Computed values

Within HSE06 hybrid DFT, Ta on Si's site in 4H-SiC (space group P63mc) (4H polytype, charge -1, spin 1, on the quasi-cubic site of Si, about C3v symmetry, nucleus: C with 3 Si at 1.86 Å and 1 Ta at 2.21 Å, 2.21 Å from the atom with the most spin) is found to have a carbon-13 contact hyperfine coupling of -13.2 MHz, a b(¹³C) (where A∥ = a + 2b) of -0.14 MHz, a N↑ − N↓ in the atom's Voronoi cell of 0.046 electrons, a local s-channel spin population (PAW-sphere projection) of -0.004 electrons and an atomic p spin population ρp (PAW sphere) of -0.012 electrons.

The Be_C-B_C complex in C (space group Fd3̄m, No. 227) (charge 0, spin 1/2, about Cs symmetry, nucleus: C with 4 C at 1.53 to 1.56 Å, 2.43 Å from the atom with the most spin) was studied in r2SCAN on HSE06 geometries (remark: probably depends on the cell's size; in a test radical the isotropic part was over 25% off the all-electron value), where its carbon-13 contact hyperfine coupling equals 11.9 MHz and its b(¹³C) (where A∥ = a + 2b) equals 4.10 MHz.